Computed values

| formula | space group | theory | result |
|---|---|---|---|
| BaFe4Sb2O12 | I4/m | r2SCAN+U | VB1–VB2 splitting in the spin channel of the VBM 0.02 eV |
| CaSc4O6 | Cmcm | r2SCAN meta-GGA | absorptive part of the interband relative permittivity at 0.5 eV 14; absorptive part of the interband relative permittivity at 0.75 eV 9.0; absorptive part of the interband relative permittivity at 1 eV 9.2; absorptive part of the interband relative permittivity at 1.25 eV 6.9; absorptive part of the interband relative permittivity at 1.5 eV 5.1; absorptive part of the interband relative permittivity at 2 eV 1.4 |
| CoMnTiSi | No. 216 | r2SCAN + SOC | valence-band Δ$_{SO}$ 0.021 eV; magnitude of the valence-band spin splitting 0.00 meV; energy separation of the spin-split conduction bands 0.00 meV |
| Pt$_2$HfScLa | No. 119 | r2SCAN meta-GGA | shortest Pt–Pt distance 2.67 Å; shortest Hf–Pt bond length 2.69 Å; shortest Sc–Pt bond length 2.69 Å; shortest La–Pt bond length 3.49 Å |
| Zn$_5$YCa$_4$ | No. 123 | r2SCAN meta-GGA | computed bandgap energy 0.00 eV |
| AuY$_2$Te | No. 63 | r2SCAN+rVV10 | real part ε$_1$ of the complex permittivity for 633 nm light -0.36; ε$_2$ at 633 nm 9.6 |
| Eu$_2$FeB$_2$O$_6$ | No. 12 | HSE06 hybrid DFT | computed bandgap energy 1.81 eV |
| pyrochlore bismuth platinate | - | r2SCAN meta-GGA | electron density-of-states effective mass 4.3 m₀; conduction band effective density of states N$_c$ at 300 K 2.2e+20 cm⁻³; CB1–CB2 separation 0.00 eV; m$_h$* 1.6 m₀; density-of-states mass m$_d$* for holes 3.5 m₀; valence-band effective DOS at 300 K 1.7e+20 cm⁻³ |